Simulation summary

compound; symmetry; system; functional; remark; result
Ba6PdN; C2/m; Pb substituting for Pd, 16.7% Pb; BEEF-vdW; -; density of states within about 0.4 eV of the Fermi level 1.071 states/eV per atom
AlB2-type zirconium diboride; -; vanadium dopant on a zirconium site, on 1 of 8 sublattice sites; AM05; -; density of states within about 0.4 eV of the Fermi level 0.182 states/eV per atom
Y2Ir4Ge3Si; P-4m2; neutral Y vacancy, 40-atom cell; PBEsol; -; density of states within about 0.4 eV of the Fermi level 0.505 states/eV per atom
tetragonal MoCuAl₂; P4/mmm; In_Al, with 6.25% indium; r2SCAN; -; "density of states within about 0.4 eV of the Fermi level 0.374 states/eV per atom; spin polarisation near the Fermi level 24.65 %; largest spin moment on one atom 0.592 μB"
orthorhombic Li₂RaGeTe₂Se₂; Fmm2; -; PBE0-1/3; -; calculated band gap 3.0 eV
orthorhombic CaAuGa; Imm2; -; rMS-RPBEl; -; density of states within about 0.2 eV of the Fermi level 0.472 states/eV per atom
tetragonal RuPt; P4/mmm; -; vdW-DF-cx; doubtful: it includes the strain energy of another functional's geometry; energy of formation 0.1 eV/atom
monoclinic ordered Hf₁.₇₅Ti₁.₂₅N₄; Pm; -; HISS+SOC; -; calculated band gap 2.1 eV